DFT results

1. Cd3PtGa3Ge2 (P-62m), at 3 GPa: LAK volume per atom 19.3 A^3/atom
2. Cd5FeZr6 (Immm): r2SCAN volume per atom 20.6 A^3/atom
3. Ag2BiAsSe4 (Imma), at 3 GPa: SevenNet-l3i5 (machine-learned potential) volume per atom 22.6 A^3/atom
4. InTlK4Cl6 (C2/m), +1% biaxial strain parallel to (010): HSE06 volume per atom 33.1 A^3/atom